Simulation summary

rVV10 gives GaN [P63/mmc, No. 194] a density ρ of 4.347 g/cm^3, a mean distance to the closest neighbouring atom of 1.864 Å, a lattice parameter a of 3.228 Å, a length of lattice vector c of 7.088 Å and a mean Ga-site bond distance (CN = 3) of 1.864 Å. Measurements on GaN (wurtzite, P63mc) find a density of 6.1 g/cm³ (300 K).
DFT-PBEsol predicts that Na2F3 [R-3c, No. 167] has a density ρ of 2.421 g/cm^3, a mean distance to the closest neighbouring atom of 2.254 Å, a lattice parameter a of 5.957 Å, a length of lattice vector c of 13.79 Å and a mean Na-site bond distance (CN = 6) of 2.287 Å.